Relaxed structures from a DFT study of these cases:
- N on O's site with added H near the interface of amorphous SiO2 on amorphous InGaZnO4
- N on O's site near the interface of amorphous SiO2 on amorphous InGaZnO4

They can include metastable forms and reference structures, such as a clean host or a free molecule. Learned potentials proposed many of the starting structures, and made any amorphous part.

A periodic cell (Ga20HIn20NO149Si35Zn20, charge +4), relaxed in r2SCAN:
246
Lattice="11 0 0 0 11 0 0 0 26.3236" pbc="T T T"
Si 9.382 10.042 0.111
O 7.714 10.029 0.213
O 6.732 1.846 0.342
O 4.628 10.227 0.318
Zn 8.783 2.042 0.412
Zn 0.517 5.715 0.489
O 1.623 7.375 0.541
O 9.95 0.504 0.58
O 1.955 2.39 0.641
O 4.633 3.662 0.583
Ga 6.258 0.117 0.704
O 1.888 10.272 0.7
In 5.459 5.757 0.97
O 9.619 5.886 1.051
O 10.05 8.95 1.115
O 6.744 7.42 1.159
In 0.868 0.847 1.594
Zn 2.952 3.682 1.833
In 8.726 7.487 1.919
Ga 0.938 8.653 1.852
O 9.161 3.075 2.002
O 1.103 4.708 2.153
Zn 4.508 9.548 2.507
O 6.119 10.908 2.498
O 4.28 5.506 2.645
Ga 10.69 3.655 2.786
O 2.616 8.561 2.812
O 10.907 7.46 3.078
O 0.588 10.29 3.065
Zn 7.927 2.365 3.226
O 3.506 0.059 3.279
O 0.545 2.079 3.312
O 6.157 2.929 3.279
O 3.459 2.947 3.53
Zn 3.631 7.097 3.637
O 8.171 8.538 3.677
Ga 5.362 4.507 3.792
Zn 0.84 5.906 3.773
In 5.019 1.306 3.879
O 6.91 5.632 3.893
Zn 7.365 10.274 3.861
Ga 2.199 10.044 4.04
O 5.104 8.362 4.06
O 8.543 0.834 4.22
O 10.258 4.525 4.417
In 10.623 0.648 4.621
Zn 6.738 7.431 4.69
In 9.947 8.158 4.809
Ga 2.48 2.301 4.917
O 2.365 6.259 4.905
O 6.13 0.02 5.29
O 1.745 0.655 5.335
In 8.307 4.939 5.264
O 4.741 4.779 5.517
O 2.636 9.106 5.605
O 10.753 9.823 5.669
O 4.238 2.037 5.834
Zn 4.948 9.38 5.768
O 7.219 3.234 5.945
O 8.591 6.947 5.917
O 1.73 3.597 6.059
Zn 10.772 3.586 6.191
Ga 3.014 4.974 6.19
O 0.163 7.04 6.194
In 7.756 1.189 6.348
O 9.986 1.786 6.334
Ga 1.9 7.595 6.408
Ga 5.485 3.531 6.731
O 6.077 7.935 6.699
O 8.195 10.163 7.127
O 9.332 4.651 7.219
In 1.981 10.505 7.153
Ga 4.441 0.974 7.339
O 3.095 6.452 7.373
Zn 10.019 10.146 7.387
Ga 9.921 6.475 7.464
O 4.266 10.164 7.486
O 5.999 1.781 7.774
O 3.785 3.924 7.823
Zn 5.123 6.617 7.777
Ga 7.421 8.605 7.753
O 6.282 4.915 7.902
O 1.622 8.628 8.142
O 2.809 1.207 8.22
Zn 10.304 1.706 8.337
O 0.326 0.031 8.365
Ga 7.879 3.953 8.395
O 8.381 2.094 8.549
Ga 2.357 2.95 8.518
O 8.645 7.399 8.582
O 0.537 3.185 8.772
O 0.289 6.079 8.777
In 2.244 6.943 9.345
O 4.452 7.656 9.413
O 6.844 9.323 9.397
Ga 6.65 1.529 9.599
Zn 4.83 4.234 9.605
In 4.698 9.678 9.571
Ga 10.79 4.59 9.743
O 8.878 4.748 9.899
Zn 0.914 9.673 9.858
O 6.536 3.353 9.961
O 5.103 0.627 10.124
Ga 8.207 6.541 10.223
O 3.166 3.046 10.256
O 3.615 5.615 10.522
In 8.367 10.011 10.58
O 2.763 10.151 10.638
O 10.328 10.535 10.684
In 3.206 1.136 10.992
O 6.588 6.23 10.958
O 1.382 8.01 11.01
Ga 4.903 6.842 11.147
O 7.722 1.02 11.151
O 0.696 4.982 11.297
O 9.969 2.748 11.49
In 8.007 3.301 11.503
O 9.319 7.234 11.453
Zn 2.576 4.323 11.563
Ga 10.573 1.019 11.768
O 1.317 1.574 12.011
O 4.66 8.536 12.063
In 0.227 6.845 12.335
O 5.205 3.435 12.364
O 7.71 9.392 12.405
In 2.581 9.041 12.529
Zn 0.128 3.822 12.814
N 6.249 3.417 12.925
O 3.613 0.782 13.04
O 4.507 6.003 13.138
Ga 6.072 8.998 13.138
Zn 7.837 0.43 13.183
Zn 8.59 7.79 13.169
O 9.842 0.085 13.282
O 2.331 4.438 13.454
O 2.161 7.11 13.473
O 10.224 5.418 13.629
O 10.387 8.382 13.618
H 5.279 5.744 13.695
O 6.043 10.76 13.681
O 1.25 10.216 13.776
Si 3.037 5.813 13.956
In 1.735 1.352 14.072
Si 10.667 9.889 14.087
Si 4.679 0.45 14.222
O 10.884 2.511 14.208
O 6.835 7.666 14.176
O 8.119 2.029 14.372
O 3.902 10.138 14.904
O 4.999 1.758 15.035
O 6.435 5.199 14.967
Si 9.539 2.463 15.106
In 6.437 3.161 15.239
Si 9.836 5.402 15.206
Si 7.081 6.606 15.419
O 3.467 5.783 15.514
O 8.711 6.541 15.47
O 9.13 3.972 15.584
O 10.21 10.035 15.635
O 2.25 1.792 15.933
O 0.159 5.586 16.091
O 9.84 1.534 16.373
Si 4.007 9.881 16.528
O 6.545 7.189 16.808
O 7.951 10.831 16.83
Si 9.563 10.988 16.771
O 4.677 3.856 16.881
O 4.183 8.347 16.905
O 5.408 10.593 16.858
Si 3.657 5.166 16.998
O 2.738 10.538 17.249
Si 2.47 1.15 17.377
O 6.393 1.963 17.416
Si 6.623 0.312 17.594
O 2.195 4.784 17.578
Si 0.677 5.402 17.614
Si 5.278 7.508 17.772
Si 5.027 2.717 18.014
O 4.464 6.128 18.025
O 3.794 1.727 18.14
O 10.216 10.711 18.205
O 0.711 6.886 18.254
O 1.236 1.415 18.353
O 10.649 4.446 18.419
Si 10.971 0.811 19.138
O 5.879 8.286 19.066
O 6.571 10.891 19.146
O 9.95 2.043 19.405
O 5.447 3.373 19.403
Si 1.181 7.354 19.722
O 2.675 7.991 19.655
Si 10.353 3.569 19.757
Si 5.897 9.661 19.981
O 4.334 9.92 20.306
O 3.182 4.227 20.434
O 0.205 8.469 20.371
O 0.45 0.109 20.489
O 0.715 3.493 20.622
O 9.146 4.209 20.649
Si 4.749 4.006 20.714
O 1.222 6.047 20.667
Si 3.357 8.779 20.904
O 5.415 5.457 20.981
Si 1.766 4.598 21.106
Si 0.656 9.736 21.294
O 6.635 9.585 21.408
O 2.198 9.518 21.74
O 4.12 7.683 21.829
O 4.944 3.028 21.979
Si 8.817 3.984 22.218
Si 5.059 6.434 22.217
O 7.523 3.058 22.457
O 10.82 9.84 22.648
O 1.909 4.632 22.711
O 6.459 7.015 22.738
O 6.063 0.836 22.776
Si 6.104 2.432 22.933
O 10.158 3.393 22.904
O 8.932 8.055 22.879
Si 6.725 10.362 22.851
O 8.56 5.4 23.015
O 8.315 10.613 23.099
Si 7.943 6.871 23.309
O 4.361 5.502 23.371
Si 9.454 9.515 23.381
Si 2.92 4.96 23.909
O 6.063 9.538 24.066
O 5.769 2.857 24.472
Si 10.569 3.342 24.464
O 0.718 2.217 24.679
O 2.972 3.575 24.778
O 2.369 6.215 24.788
O 7.797 6.915 24.938
O 9.781 9.553 24.964
O 2.979 0.806 25.147
O 2.901 8.972 25.081
O 9.12 3.051 25.195
O 10.907 4.795 25.151
Si 2.205 2.254 25.346
In 8.751 5.147 25.681
Si 2.819 7.465 25.719
In 6.291 8.336 25.652
Si 3.096 10.363 25.924
Si 5.92 3.169 26.046
O 4.389 7.192 26.164
O 6.866 4.496 26.294

A periodic cell (Ga20HIn20NO149Si35Zn20, charge +3, net moment 1 μB), relaxed in r2SCAN:
246
Lattice="11 0 0 0 11 0 0 0 26.3236" pbc="T T T"
Si 9.362 10.051 0.133
O 7.694 10.022 0.211
O 6.704 1.841 0.31
O 4.644 10.207 0.268
Zn 0.498 5.698 0.517
O 1.604 7.367 0.531
O 9.911 0.517 0.614
Zn 8.74 2.089 0.555
O 1.972 2.37 0.65
O 4.602 3.662 0.554
Ga 6.246 0.123 0.702
O 1.9 10.265 0.694
In 5.428 5.74 0.942
O 9.595 5.897 1.033
O 10.029 8.953 1.132
O 6.703 7.414 1.171
In 0.856 0.825 1.581
Zn 2.937 3.647 1.881
In 8.693 7.479 1.915
Ga 0.947 8.63 1.869
O 9.057 3.144 2.126
O 1.08 4.684 2.165
O 6.12 10.866 2.485
O 4.3 5.481 2.65
Zn 4.553 9.505 2.552
Ga 10.655 3.647 2.824
O 2.646 8.528 2.807
O 6.087 2.913 3.134
O 10.938 7.427 3.074
O 0.621 10.254 3.06
O 3.544 0.021 3.287
O 0.473 2.042 3.254
Zn 7.887 2.459 3.469
O 3.398 2.906 3.581
Zn 3.651 7.067 3.65
O 8.19 8.515 3.68
Ga 5.436 4.507 3.768
Zn 0.857 5.874 3.807
Zn 7.403 10.265 3.829
In 5.037 1.29 3.887
O 6.97 5.627 3.917
Ga 2.229 10.02 4.038
O 5.123 8.32 4.093
O 8.578 0.8 4.22
O 10.316 4.522 4.479
In 10.652 0.635 4.614
Zn 6.767 7.423 4.723
In 9.984 8.137 4.796
O 2.402 6.212 4.921
Ga 2.573 2.268 5.05
O 1.762 0.641 5.338
O 6.176 10.978 5.259
In 8.324 4.958 5.364
O 4.794 4.722 5.49
O 7.275 3.121 5.642
O 2.674 9.09 5.604
O 10.772 9.806 5.65
Zn 4.992 9.388 5.788
O 4.303 1.984 5.871
O 8.639 6.973 5.946
Zn 10.823 3.576 6.234
Ga 3.11 4.974 6.207
O 0.215 7.038 6.197
In 7.822 1.143 6.327
O 10.047 1.768 6.337
O 1.831 3.558 6.25
Ga 1.954 7.581 6.43
Ga 5.612 3.508 6.697
O 6.111 7.928 6.725
O 9.414 4.655 7.243
O 8.243 10.168 7.176
In 2.056 10.5 7.158
O 3.163 6.435 7.384
Zn 10.077 10.111 7.38
Ga 4.51 1.007 7.475
Ga 9.988 6.489 7.486
O 4.308 10.184 7.501
O 6.561 4.938 7.617
O 6.133 1.798 7.684
Zn 5.22 6.543 7.806
Ga 7.458 8.603 7.77
O 3.972 3.918 7.88
O 1.686 8.618 8.137
O 2.808 1.256 8.172
Zn 10.364 1.683 8.349
O 0.38 0.004 8.355
Ga 2.369 3.016 8.398
O 8.461 2.119 8.544
Ga 7.97 3.989 8.469
O 8.71 7.426 8.591
O 0.538 3.207 8.765
O 0.354 6.096 8.802
In 2.305 6.962 9.368
O 4.507 7.637 9.409
O 6.881 9.311 9.424
Ga 6.755 1.555 9.541
In 4.742 9.673 9.587
O 6.602 3.408 9.842
Zn 4.775 4.081 9.837
Ga 10.829 4.607 9.764
O 5.093 0.724 9.897
O 8.93 4.805 9.937
Zn 0.962 9.72 9.869
O 3.023 3.079 10.211
Ga 8.256 6.579 10.238
O 3.608 5.627 10.568
In 8.43 9.982 10.598
O 2.819 10.219 10.594
O 10.367 10.604 10.684
O 6.627 6.256 10.943
In 3.264 1.208 10.99
O 1.432 8.082 11.021
O 7.704 0.988 11.109
Ga 4.928 6.836 11.161
O 0.69 5.015 11.342
O 9.359 7.361 11.428
O 9.881 2.785 11.52
In 7.89 3.32 11.594
Zn 2.577 4.32 11.626
Ga 10.559 1.083 11.788
O 1.321 1.634 12.028
O 4.978 3.26 12.014
O 4.696 8.577 12.019
In 0.27 6.914 12.341
O 7.727 9.43 12.427
In 2.63 9.165 12.54
N 6.042 3.321 12.732
Zn 0.028 3.878 12.82
O 3.556 0.539 12.998
O 4.536 6.071 13.142
Ga 6.092 8.996 13.13
Zn 7.795 0.474 13.15
Zn 8.607 7.807 13.178
O 9.811 0.118 13.279
O 2.344 4.515 13.503
O 2.201 7.198 13.475
O 10.194 5.51 13.633
O 10.389 8.413 13.637
H 5.31 5.732 13.655
O 6.035 10.742 13.73
O 1.218 10.264 13.789
Si 3.063 5.893 13.96
In 1.692 1.388 14.071
Si 10.641 9.93 14.089
Si 4.62 0.35 14.223
O 10.82 2.538 14.193
O 6.853 7.665 14.155
O 8.05 2.109 14.31
In 6.202 3.177 14.916
O 3.883 10.026 14.924
O 4.819 1.689 15.033
O 6.417 5.214 14.956
Si 9.461 2.511 15.086
Si 9.815 5.449 15.215
Si 7.056 6.611 15.415
O 3.485 5.857 15.523
O 8.686 6.573 15.518
O 9.126 4.021 15.575
O 10.184 10.069 15.637
O 2.129 1.821 15.945
O 0.144 5.624 16.096
O 9.734 1.562 16.347
Si 3.95 9.844 16.56
Si 9.498 0.013 16.754
O 4.636 3.838 16.809
O 6.479 7.232 16.773
O 7.896 10.799 16.802
O 5.353 10.549 16.883
Si 3.651 5.167 16.977
O 4.09 8.329 17.016
O 2.677 10.553 17.222
Si 2.413 1.163 17.371
O 6.34 1.913 17.408
Si 6.578 0.288 17.585
O 2.183 4.795 17.554
Si 0.669 5.414 17.61
Si 5.246 7.487 17.793
Si 5.001 2.708 17.951
O 4.476 6.082 18.036
O 3.743 1.746 18.109
O 10.148 10.748 18.194
O 0.709 6.895 18.261
O 1.2 1.409 18.381
O 10.647 4.463 18.436
Si 10.915 0.822 19.142
O 5.875 8.24 19.091
O 6.574 10.848 19.137
O 5.402 3.396 19.338
O 9.91 2.067 19.413
Si 1.172 7.347 19.733
O 2.67 7.971 19.679
Si 10.334 3.585 19.769
Si 5.901 9.63 19.98
O 4.339 9.901 20.309
O 3.152 4.211 20.422
O 0.197 8.464 20.379
O 0.369 0.103 20.496
O 0.69 3.481 20.64
Si 4.726 4 20.67
O 9.148 4.233 20.688
O 1.197 6.035 20.672
Si 3.35 8.777 20.916
O 5.373 5.457 20.959
Si 1.747 4.587 21.107
Si 0.634 9.738 21.296
O 6.644 9.567 21.405
O 2.188 9.548 21.72
O 4.947 3.012 21.926
O 4.101 7.684 21.857
Si 5.042 6.422 22.211
Si 8.812 3.983 22.252
O 7.508 3.067 22.467
O 1.898 4.625 22.708
O 6.459 6.984 22.707
O 10.824 9.813 22.667
O 6.064 0.827 22.759
Si 6.729 10.353 22.842
Si 6.085 2.425 22.913
O 8.922 8.049 22.911
O 10.129 3.365 22.954
O 8.56 5.394 23.07
O 8.318 10.61 23.091
Si 7.922 6.871 23.331
O 4.353 5.484 23.366
Si 9.451 9.513 23.402
Si 2.907 4.952 23.906
O 6.07 9.515 24.045
O 5.726 2.848 24.446
Si 10.552 3.314 24.515
O 0.71 2.194 24.706
O 2.953 3.566 24.768
O 2.353 6.214 24.77
O 7.749 6.921 24.954
O 9.778 9.577 24.982
O 2.981 0.799 25.135
O 2.884 8.965 25.066
O 10.901 4.778 25.169
O 9.123 3.025 25.279
Si 2.205 2.243 25.355
In 8.731 5.142 25.672
Si 2.796 7.46 25.709
In 6.253 8.359 25.674
Si 3.099 10.354 25.912
Si 5.891 3.16 26.022
O 4.364 7.186 26.153
O 6.838 4.49 26.254

A periodic cell (Ga20HIn20NO149Si35Zn20, charge +4, net moment 2 μB), relaxed in r2SCAN:
246
Lattice="11 0 0 0 11 0 0 0 26.3236" pbc="T T T"
Si 9.393 10.04 0.102
O 7.726 10.034 0.216
O 6.75 1.854 0.346
O 4.627 10.241 0.335
Zn 8.802 2.028 0.367
Zn 0.533 5.726 0.485
O 1.638 7.383 0.543
O 9.968 0.5 0.565
O 1.959 2.401 0.642
O 4.658 3.661 0.598
Ga 6.268 0.12 0.7
O 1.887 10.28 0.696
In 5.478 5.766 0.981
O 9.636 5.878 1.067
O 10.064 8.949 1.105
O 6.772 7.418 1.154
In 0.876 0.86 1.596
Zn 2.957 3.705 1.82
Ga 0.939 8.666 1.847
In 8.749 7.49 1.927
O 9.2 3.049 1.964
O 1.117 4.724 2.153
Zn 4.497 9.57 2.491
O 6.128 10.934 2.497
O 4.275 5.52 2.638
Ga 10.702 3.669 2.772
O 2.61 8.581 2.808
O 10.898 7.48 3.083
O 0.58 10.31 3.061
Zn 7.955 2.35 3.168
O 3.494 0.085 3.26
O 0.577 2.105 3.323
O 6.215 2.936 3.424
O 3.501 2.975 3.513
Zn 3.625 7.116 3.634
O 8.17 8.55 3.673
Ga 5.323 4.504 3.802
Zn 0.829 5.924 3.776
In 5.02 1.308 3.881
O 6.881 5.636 3.896
Zn 7.358 10.281 3.869
O 5.101 8.385 4.04
Ga 2.195 10.064 4.037
O 8.538 0.846 4.225
O 10.232 4.537 4.388
In 10.623 0.664 4.624
Zn 6.726 7.443 4.683
In 9.938 8.186 4.819
Ga 2.463 2.323 4.868
O 2.359 6.283 4.898
In 8.296 4.957 5.247
O 6.118 0.029 5.291
O 1.752 0.67 5.319
O 4.722 4.795 5.529
O 2.634 9.115 5.595
O 10.785 9.838 5.675
O 4.226 2.059 5.824
Zn 4.926 9.378 5.764
O 8.576 6.963 5.91
O 1.702 3.628 5.977
O 7.249 3.31 6.166
Zn 10.763 3.601 6.174
Ga 2.985 4.985 6.19
O 0.151 7.05 6.188
O 9.978 1.803 6.324
In 7.738 1.186 6.353
Ga 1.889 7.61 6.404
O 6.054 7.935 6.685
Ga 5.418 3.544 6.762
O 8.201 10.117 7.016
In 1.947 10.508 7.14
O 9.346 4.672 7.198
Ga 4.404 0.967 7.309
O 3.071 6.462 7.373
Zn 9.999 10.144 7.385
Ga 9.911 6.49 7.462
O 4.241 10.16 7.477
Ga 7.409 8.604 7.729
O 5.963 1.747 7.774
O 3.724 3.923 7.813
Zn 5.097 6.635 7.783
O 6.192 4.932 7.97
O 1.607 8.636 8.138
O 2.779 1.202 8.197
Zn 10.294 1.707 8.327
Ga 7.847 3.907 8.27
O 0.297 0.027 8.366
O 8.366 2.043 8.538
Ga 2.338 2.932 8.555
O 8.621 7.397 8.58
O 0.516 3.187 8.77
O 0.27 6.094 8.78
In 2.228 6.951 9.345
O 6.843 9.403 9.337
O 4.438 7.668 9.419
Ga 6.615 1.482 9.578
Zn 4.836 4.265 9.6
In 4.673 9.683 9.563
Ga 10.77 4.601 9.733
O 6.517 3.311 9.928
O 8.851 4.699 9.855
Zn 0.913 9.688 9.866
O 5.08 0.61 10.15
Ga 8.191 6.493 10.203
O 3.157 3.038 10.261
O 3.597 5.619 10.507
In 8.368 9.996 10.572
O 2.743 10.171 10.648
O 10.327 10.532 10.706
O 6.566 6.222 10.931
In 3.226 1.149 11.049
O 1.371 8.011 11.012
O 7.709 0.995 11.135
Ga 4.886 6.838 11.156
O 0.686 4.96 11.292
In 7.983 3.223 11.411
O 9.311 7.168 11.441
O 9.931 2.732 11.576
Zn 2.589 4.326 11.569
Ga 10.569 1.004 11.806
O 1.31 1.577 12.039
O 4.65 8.535 12.064
O 5.127 3.292 12.296
In 0.227 6.829 12.334
O 7.694 9.36 12.379
In 2.572 9.05 12.529
N 6.24 3.361 12.793
Zn 0.148 3.813 12.836
O 3.591 0.71 13.074
O 4.508 6.01 13.125
Zn 8.574 7.753 13.14
Ga 6.068 8.974 13.139
Zn 7.813 0.438 13.179
O 9.815 0.069 13.303
O 2.332 4.447 13.456
O 2.165 7.114 13.471
O 10.235 5.407 13.64
H 5.287 5.685 13.632
O 10.362 8.364 13.605
O 6.048 10.729 13.702
O 1.225 10.197 13.788
Si 3.044 5.82 13.957
In 1.725 1.316 14.103
Si 10.641 9.864 14.096
Si 4.686 0.427 14.244
O 10.903 2.498 14.234
O 6.835 7.634 14.164
O 8.135 2.037 14.373
O 3.909 10.131 14.949
O 5.025 1.756 15.02
O 6.432 5.177 14.996
Si 9.552 2.455 15.123
In 6.455 3.157 15.176
Si 9.846 5.398 15.216
Si 7.081 6.588 15.423
O 3.479 5.789 15.512
O 8.711 6.526 15.475
O 9.154 3.965 15.605
O 10.196 10.003 15.648
O 2.293 1.777 15.942
O 0.17 5.6 16.096
O 9.847 1.511 16.38
Si 4.01 9.877 16.57
O 6.549 7.201 16.801
Si 9.563 10.968 16.784
O 4.675 3.844 16.872
O 4.181 8.343 16.947
O 5.41 10.592 16.895
O 7.953 10.819 16.851
Si 3.672 5.162 16.995
O 2.742 10.536 17.291
Si 2.487 1.152 17.398
O 6.403 1.957 17.431
Si 6.631 0.312 17.619
O 2.208 4.791 17.578
Si 0.69 5.405 17.616
Si 5.292 7.5 17.784
Si 5.04 2.722 18.013
O 4.487 6.113 18.027
O 3.806 1.732 18.164
O 10.23 10.703 18.214
O 1.238 1.432 18.35
O 0.717 6.885 18.267
O 10.665 4.44 18.414
Si 10.982 0.812 19.137
O 5.9 8.273 19.081
O 6.591 10.884 19.171
O 9.959 2.041 19.411
O 5.455 3.396 19.397
Si 1.185 7.353 19.735
O 2.683 7.979 19.67
Si 10.368 3.567 19.753
Si 5.91 9.651 19.993
O 4.344 9.91 20.307
O 3.196 4.257 20.446
O 0.213 8.477 20.377
O 0.475 0.116 20.487
O 0.731 3.495 20.619
O 9.158 4.211 20.639
Si 4.764 4.023 20.712
O 1.215 6.052 20.689
Si 3.365 8.775 20.912
O 5.441 5.469 20.993
Si 1.773 4.604 21.115
Si 0.669 9.744 21.295
O 6.635 9.575 21.428
O 2.209 9.519 21.747
O 4.128 7.684 21.845
O 4.959 3.039 21.974
Si 8.829 3.991 22.206
Si 5.071 6.439 22.23
O 7.539 3.061 22.456
O 10.828 9.857 22.645
O 1.916 4.626 22.722
O 6.07 0.843 22.774
O 6.461 7.026 22.774
Si 6.116 2.44 22.928
O 10.175 3.41 22.892
O 8.938 8.065 22.862
Si 6.73 10.37 22.859
O 8.568 5.409 22.994
O 8.321 10.622 23.101
Si 7.961 6.877 23.305
O 4.372 5.5 23.376
Si 9.462 9.522 23.372
Si 2.931 4.963 23.914
O 6.071 9.564 24.09
O 5.785 2.862 24.472
Si 10.584 3.359 24.451
O 0.729 2.231 24.673
O 2.987 3.583 24.791
O 2.383 6.221 24.792
O 7.839 6.923 24.937
O 9.784 9.546 24.956
O 2.986 0.814 25.149
O 10.918 4.808 25.148
O 2.916 8.978 25.085
O 9.13 3.067 25.174
Si 2.213 2.262 25.347
In 6.319 8.329 25.645
In 8.768 5.153 25.69
Si 2.836 7.471 25.723
Si 3.101 10.37 25.927
Si 5.937 3.177 26.044
O 4.407 7.198 26.168
O 6.88 4.505 26.293

A periodic cell (Ga20HIn20NO149Si35Zn20, charge +2), relaxed in r2SCAN:
246
Lattice="11 0 0 0 11 0 0 0 26.3236" pbc="T T T"
Si 9.357 10.04 0.132
O 7.69 10.014 0.2
O 4.66 10.207 0.226
O 6.705 1.839 0.295
O 4.595 3.652 0.542
Zn 0.496 5.695 0.533
O 1.603 7.367 0.524
O 9.903 0.511 0.603
Zn 8.737 2.092 0.583
O 1.981 2.358 0.646
Ga 6.246 0.124 0.694
O 1.916 10.262 0.681
In 5.414 5.729 0.936
O 9.591 5.905 1.027
O 10.024 8.947 1.134
O 6.684 7.409 1.173
In 0.853 0.807 1.562
Zn 2.933 3.621 1.909
In 8.678 7.475 1.912
Ga 0.972 8.615 1.883
O 9.043 3.177 2.131
O 1.088 4.677 2.164
O 6.137 10.85 2.471
Zn 4.601 9.484 2.597
O 4.313 5.471 2.656
Ga 10.656 3.646 2.827
O 2.683 8.519 2.801
O 0.648 10.236 3.049
O 6.085 2.909 3.1
O 10.973 7.409 3.067
O 0.451 2.024 3.206
O 3.584 0.009 3.285
Zn 7.894 2.499 3.508
O 3.398 2.882 3.603
Zn 3.676 7.06 3.67
O 8.212 8.519 3.665
Ga 5.476 4.51 3.763
Zn 0.878 5.855 3.833
Zn 7.447 10.276 3.805
In 5.064 1.288 3.907
O 7.002 5.636 3.907
Ga 2.257 10.024 4.031
O 5.151 8.302 4.124
O 8.611 0.809 4.192
O 10.352 4.519 4.486
In 10.68 0.647 4.61
Zn 6.809 7.427 4.753
In 10.015 8.141 4.776
O 2.429 6.204 4.933
Ga 2.638 2.257 5.115
O 6.229 10.963 5.235
O 1.781 0.639 5.316
In 8.346 4.971 5.38
O 4.827 4.709 5.481
O 7.322 3.12 5.565
O 2.694 9.092 5.595
O 10.762 9.817 5.636
Zn 5.037 9.406 5.809
O 4.356 1.956 5.902
O 8.665 6.989 5.917
Ga 3.158 4.977 6.223
O 0.245 7.061 6.195
In 7.867 1.149 6.303
O 10.076 1.773 6.326
O 1.868 3.569 6.27
Zn 10.851 3.585 6.273
Ga 1.989 7.589 6.446
Ga 5.646 3.499 6.696
O 6.144 7.935 6.743
In 2.11 10.512 7.148
O 9.45 4.687 7.238
O 8.261 10.201 7.222
O 3.204 6.44 7.389
Zn 10.103 10.104 7.381
Ga 10.023 6.513 7.486
O 4.348 10.196 7.507
Ga 4.569 1.028 7.609
O 6.222 1.825 7.631
O 6.627 4.945 7.564
Zn 5.259 6.533 7.822
Ga 7.47 8.633 7.799
O 4.027 3.911 7.886
O 2.805 1.286 8.1
O 1.745 8.633 8.136
O 0.415 0.005 8.334
Zn 10.399 1.674 8.357
Ga 2.368 3.034 8.372
O 8.523 2.164 8.529
Ga 8.005 4.02 8.492
O 8.74 7.446 8.572
O 0.519 3.251 8.708
O 0.397 6.131 8.799
In 2.342 6.985 9.384
O 4.539 7.637 9.419
Ga 6.865 1.556 9.502
O 6.916 9.263 9.478
In 4.779 9.679 9.607
O 5.129 0.774 9.717
O 6.642 3.416 9.822
Ga 10.848 4.64 9.75
Zn 4.767 4.008 9.925
O 8.963 4.869 9.924
Zn 1.057 9.816 9.887
O 2.917 3.103 10.169
Ga 8.265 6.609 10.231
O 3.615 5.633 10.588
In 8.538 9.863 10.644
O 2.907 10.327 10.614
O 10.44 10.631 10.693
O 7.773 0.878 11.007
O 6.655 6.263 10.978
O 1.477 8.148 11.023
In 3.446 1.328 11.1
Ga 4.943 6.831 11.178
O 0.669 5.06 11.349
O 9.351 7.519 11.368
O 9.816 2.81 11.539
Zn 2.569 4.315 11.637
In 7.794 3.288 11.672
Ga 10.559 1.122 11.795
O 4.798 3.009 11.858
O 4.703 8.582 12.023
O 1.33 1.688 12.053
In 0.281 6.976 12.325
O 7.712 9.461 12.466
N 5.969 2.756 12.608
In 2.652 9.242 12.553
Zn 10.973 3.914 12.806
O 3.539 0.464 13.064
Zn 7.686 0.533 13.054
O 4.53 6.065 13.147
Zn 8.599 7.825 13.188
Ga 6.085 8.999 13.151
O 9.784 0.143 13.259
O 2.32 4.547 13.51
O 2.203 7.236 13.474
O 10.148 5.575 13.614
O 10.375 8.436 13.632
H 5.301 5.75 13.688
O 1.192 10.289 13.802
O 6.016 10.711 13.817
Si 3.049 5.92 13.959
In 1.658 1.413 14.082
O 6.845 7.647 14.145
Si 10.61 9.964 14.073
O 10.794 2.574 14.193
Si 4.598 0.315 14.303
O 8.03 2.117 14.26
In 6.09 3.176 14.689
O 6.369 5.21 14.922
O 3.858 9.99 14.999
O 4.774 1.648 15.132
Si 9.415 2.524 15.056
Si 9.778 5.465 15.2
Si 7.017 6.594 15.406
O 9.095 4.037 15.544
O 3.465 5.878 15.529
O 8.643 6.569 15.549
O 10.145 10.084 15.623
O 2.071 1.815 15.969
O 0.109 5.632 16.085
O 9.675 1.578 16.327
Si 3.906 9.829 16.631
Si 9.454 0.029 16.733
O 4.597 3.83 16.796
O 6.413 7.223 16.752
O 7.858 10.785 16.804
Si 3.627 5.155 16.969
O 5.312 10.513 16.976
O 4.026 8.315 17.097
O 2.634 10.557 17.276
Si 2.38 1.173 17.393
O 6.318 1.882 17.47
O 2.151 4.791 17.539
Si 6.558 0.27 17.619
Si 0.64 5.414 17.593
Si 5.21 7.462 17.81
Si 4.98 2.705 17.933
O 3.708 1.76 18.124
O 4.446 6.054 18.051
O 10.117 10.769 18.173
O 0.69 6.891 18.256
O 1.169 1.431 18.409
O 10.62 4.469 18.433
Si 10.874 0.831 19.136
O 5.871 8.194 19.109
O 6.61 10.803 19.167
O 5.373 3.416 19.319
O 9.871 2.076 19.42
Si 1.154 7.338 19.728
O 2.655 7.953 19.687
Si 10.309 3.592 19.766
Si 5.906 9.593 19.986
O 4.341 9.879 20.301
O 3.131 4.213 20.432
O 0.181 8.46 20.369
O 0.314 0.1 20.492
O 0.666 3.479 20.636
Si 4.709 4.003 20.656
O 9.136 4.246 20.698
O 1.167 6.031 20.673
Si 3.337 8.773 20.911
O 5.352 5.462 20.956
Si 1.722 4.584 21.107
Si 0.613 9.738 21.283
O 6.632 9.529 21.42
O 2.173 9.565 21.694
O 4.945 3.008 21.908
O 4.08 7.684 21.868
Si 5.022 6.419 22.212
Si 8.802 3.981 22.26
O 7.502 3.058 22.467
O 6.06 0.817 22.741
O 1.868 4.623 22.709
O 6.439 6.97 22.718
O 10.816 9.793 22.664
Si 6.723 10.341 22.84
Si 6.075 2.416 22.9
O 8.907 8.038 22.911
O 10.117 3.362 22.963
O 8.543 5.387 23.085
O 8.313 10.601 23.085
Si 7.903 6.866 23.343
O 4.331 5.474 23.358
Si 9.443 9.501 23.401
Si 2.885 4.95 23.901
O 6.066 9.51 24.044
O 5.712 2.834 24.433
Si 10.546 3.309 24.525
O 0.705 2.189 24.708
O 2.941 3.565 24.761
O 2.337 6.218 24.758
O 7.738 6.923 24.963
O 9.775 9.566 24.979
O 2.98 0.797 25.116
O 2.884 8.961 25.052
O 10.898 4.773 25.175
O 9.121 3.018 25.293
Si 2.204 2.239 25.353
In 8.725 5.137 25.677
Si 2.79 7.459 25.7
In 6.234 8.365 25.684
Si 3.11 10.352 25.896
Si 5.883 3.153 26.01
O 4.356 7.174 26.138
O 6.824 4.49 26.23
